Crystal & Symmetry & System & Theory & Remark & Result \\
\hline
Al$_{3}$AuSc$_{2}$ (10$\bar{1}$0) surface & P6$_{3}$/mmc & 4.6 Å film & r2SCAN+SOC & doubtful: it includes the strain energy of another functional's geometry & surface energy 1.40 J/m² \\
Nb3B4 & C2/m & - & HSE12s & - & density of states within about 0.4 eV of the Fermi level 0.252 states/eV per atom \\
MnNiGe & Pnma & (001) surface, 10.5 Å film & PBEsol & - & magnetic moment 1.03 μB per atom \\
Cu$_{6}$Pd$_{6}$Y & C2/m & gold at the palladium position (site 3 of 3), 1 in 12 & PBEsol & - & density of states within about 0.4 eV of the Fermi level 0.347 states/eV per atom \\